DFT results

According to r²SCAN, H_i in hexagonal BN (at the measured lattice, charge +1, C3v symmetry, local vibrational mode: the only one, mainly a stretch of N-H) has an anharmonic fundamental frequency in the independent-mode approximation of 2989 cm⁻¹, an anharmonic wavenumber of the first overtone of 5783 cm⁻¹, a ν_anh(0→1) with D replacing H of 2215 cm⁻¹, a ν(H)/ν(D) (anharmonic) of 1.350 and an anharmonic frequency shift relative to the harmonic value of -5.8 %.
According to r²SCAN, H_i in 2H-MoS2 (2H polytype, at the measured lattice, charge +1, C3v symmetry, local vibrational mode: the highest of 2, mainly a stretch of S-H) has an anharmonic fundamental frequency in the independent-mode approximation of 2303 cm⁻¹, an anharmonic wavenumber of the first overtone of 4442 cm⁻¹, a ν_anh(0→1) with D replacing H of 1686 cm⁻¹, a ν(H)/ν(D) (anharmonic) of 1.366 and an anharmonic frequency shift relative to the harmonic value of -6.3 %.
At the r²SCAN level, the Va_Ga–H_i center in wurtzite GaN (space group P63mc) (charge -2, Cs symmetry, local vibrational mode: the highest of 4, mainly a stretch of N-H) shows an anharmonic fundamental frequency in the independent-mode approximation of 3063 cm⁻¹, an anharmonic wavenumber of the first overtone of 5942 cm⁻¹, a ν_anh(0→1) with D replacing H of 2274 cm⁻¹, a ν(H)/ν(D) (anharmonic) of 1.347 and an anharmonic frequency shift relative to the harmonic value of -5.4 %.
According to r²SCAN, the Li_Ga–H_i center in monoclinic Ga2O3 (charge -1, at a 4-fold site of Ga, Cs symmetry, local vibrational mode: the highest of 2, mainly a stretch of O-H) has an anharmonic fundamental frequency in the independent-mode approximation of 3491 cm⁻¹, an anharmonic wavenumber of the first overtone of 6801 cm⁻¹, a ν_anh(0→1) with D replacing H of 2576 cm⁻¹, a ν(H)/ν(D) (anharmonic) of 1.355 and an anharmonic frequency shift relative to the harmonic value of -4.8 %.
According to r²SCAN, the S_O–H_i center in zincite (ZnO) (charge +1, Cs symmetry, local vibrational mode: the highest of 4 found about its light atoms, mainly a stretch of O-H) (remark: further local modes may be missing; the neighbours' giving way would lower it by roughly 1%) has an anharmonic fundamental frequency in the independent-mode approximation of 3243 cm⁻¹, an anharmonic wavenumber of the first overtone of 6238 cm⁻¹, a ν_anh(0→1) with D replacing H of 2408 cm⁻¹, a ν(H)/ν(D) (anharmonic) of 1.347 and an anharmonic frequency shift relative to the harmonic value of -6.7 %.
At the r²SCAN level, C on O's site next to interstitial H in monoclinic ZrO2 (space group P21/c) (charge +3, at a 3-fold site of O, C1 symmetry, local vibrational mode: the highest of 5, mainly a stretch of C-H) shows an anharmonic fundamental frequency in the independent-mode approximation of 2983 cm⁻¹, an anharmonic wavenumber of the first overtone of 5846 cm⁻¹, a ν_anh(0→1) with D replacing H of 2211 cm⁻¹, a ν(H)/ν(D) (anharmonic) of 1.350 and an anharmonic frequency shift relative to the harmonic value of -3.9 %.
At the r²SCAN level, the Sc_Si–H_i center in 4H-SiC (4H polytype, charge 0, Cs symmetry, local vibrational mode: the highest of 4, mainly a stretch of C-H) shows an anharmonic fundamental frequency in the independent-mode approximation of 2996 cm⁻¹, an anharmonic wavenumber of the first overtone of 5852 cm⁻¹, a ν_anh(0→1) with D replacing H of 2223 cm⁻¹, a ν(H)/ν(D) (anharmonic) of 1.348 and an anharmonic frequency shift relative to the harmonic value of -4.4 %.
At the r²SCAN level, Pd on Si's site next to interstitial H in diamond cubic Si (space group Fd-3m) (charge +1, Cs symmetry, local vibrational mode: the 2nd highest of 2, mainly a stretch of Si-H) (remark: less sure, as it changed much in a smaller cell; the neighbours' giving way would lower it by roughly 2%) shows an anharmonic fundamental frequency in the independent-mode approximation of 1220 cm⁻¹, an anharmonic wavenumber of the first overtone of 2329 cm⁻¹, a ν_anh(0→1) with D replacing H of 905 cm⁻¹, a ν(H)/ν(D) (anharmonic) of 1.348 and an anharmonic frequency shift relative to the harmonic value of -9.7 %.
At the r²SCAN level, the Si_Ga–H_i center in cubic GaAs (charge 0, C3v symmetry, local vibrational mode: the highest of 3, mainly a stretch of Si-H) (remark: the neighbours' giving way would lower it by roughly 1%) shows an anharmonic fundamental frequency in the independent-mode approximation of 1824 cm⁻¹, an anharmonic wavenumber of the first overtone of 3564 cm⁻¹, a ν_anh(0→1) with D replacing H of 1325 cm⁻¹, a ν(H)/ν(D) (anharmonic) of 1.376 and an anharmonic frequency shift relative to the harmonic value of -4.4 %.
At the r²SCAN level, the Ga_Si–H_i center in α-quartz SiO2 (charge 0, C1 symmetry, local vibrational mode: the only one, mainly a stretch of O-H) shows an anharmonic fundamental frequency in the independent-mode approximation of 3322 cm⁻¹, an anharmonic wavenumber of the first overtone of 6425 cm⁻¹, a ν_anh(0→1) with D replacing H of 2460 cm⁻¹, a ν(H)/ν(D) (anharmonic) of 1.350 and an anharmonic frequency shift relative to the harmonic value of -5.7 %.
At the r²SCAN level, Sr on Hf's site next to interstitial H in HfZrO4 (space group Pc) (polar orthorhombic phase, Hf and Zr in alternate (001) planes, charge -1, C1 symmetry, local vibrational mode: the highest of 2, mainly a stretch of O-H) shows an anharmonic fundamental frequency in the independent-mode approximation of 3432 cm⁻¹, an anharmonic wavenumber of the first overtone of 6676 cm⁻¹, a ν_anh(0→1) with D replacing H of 2532 cm⁻¹, a ν(H)/ν(D) (anharmonic) of 1.356 and an anharmonic frequency shift relative to the harmonic value of -5.0 %.
At the r²SCAN level, the Mg_Si–H_i center in beta-Si3N4 (space group P63/m) (charge 0, Cs symmetry, local vibrational mode: the highest of 3 found about its light atoms, mainly a stretch of N-H) shows an anharmonic fundamental frequency in the independent-mode approximation of 3156 cm⁻¹, an anharmonic wavenumber of the first overtone of 6164 cm⁻¹, a ν_anh(0→1) with D replacing H of 2331 cm⁻¹, a ν(H)/ν(D) (anharmonic) of 1.354 and an anharmonic frequency shift relative to the harmonic value of -4.4 %.
At the r²SCAN level, the C_O–H_i center in baddeleyite-type HfO2 (charge +3, at a 3-fold site of O, C1 symmetry, local vibrational mode: the highest of 5, mainly a stretch of C-H) shows an anharmonic fundamental frequency in the independent-mode approximation of 3066 cm⁻¹, an anharmonic wavenumber of the first overtone of 6025 cm⁻¹, a ν_anh(0→1) with D replacing H of 2266 cm⁻¹, a ν(H)/ν(D) (anharmonic) of 1.353 and an anharmonic frequency shift relative to the harmonic value of -3.4 %.
At the r²SCAN level, B on Al's site next to interstitial H in wurtzite AlN (space group P63mc) (charge +1, Cs symmetry, local vibrational mode: the highest of 3, mainly a stretch of N-H) shows an anharmonic fundamental frequency in the independent-mode approximation of 3391 cm⁻¹, an anharmonic wavenumber of the first overtone of 6649 cm⁻¹, a ν_anh(0→1) with D replacing H of 2495 cm⁻¹, a ν(H)/ν(D) (anharmonic) of 1.359 and an anharmonic frequency shift relative to the harmonic value of -3.9 %.
According to r²SCAN, the C_i–H_i center in C (space group Fd-3m) (charge -1, Cs symmetry, local vibrational mode: the highest of 7 found about its light atoms, mainly a stretch of C-H) has an anharmonic fundamental frequency in the independent-mode approximation of 3696 cm⁻¹, an anharmonic wavenumber of the first overtone of 7292 cm⁻¹, a ν_anh(0→1) with D replacing H of 2717 cm⁻¹, a ν(H)/ν(D) (anharmonic) of 1.360 and an anharmonic frequency shift relative to the harmonic value of -2.6 %.
At the r²SCAN level, Ga on Ge's site next to interstitial H in rutile GeO2 (space group P42/mnm) (charge 0, C1 symmetry, local vibrational mode: the highest of 3, mainly a stretch of O-H) (remark: the neighbours' giving way would lower it by roughly 3%) shows an anharmonic fundamental frequency in the independent-mode approximation of 3144 cm⁻¹, an anharmonic wavenumber of the first overtone of 6022 cm⁻¹, a ν_anh(0→1) with D replacing H of 2338 cm⁻¹, a ν(H)/ν(D) (anharmonic) of 1.345 and an anharmonic frequency shift relative to the harmonic value of -7.1 %.
According to r²SCAN, interstitial H in MgO (space group Fm-3m) (charge +1, C3v symmetry, local vibrational mode: the highest of 2, mainly a stretch of O-H) has an anharmonic fundamental frequency in the independent-mode approximation of 3209 cm⁻¹, an anharmonic wavenumber of the first overtone of 6154 cm⁻¹, a ν_anh(0→1) with D replacing H of 2391 cm⁻¹, a ν(H)/ν(D) (anharmonic) of 1.342 and an anharmonic frequency shift relative to the harmonic value of -7.1 %.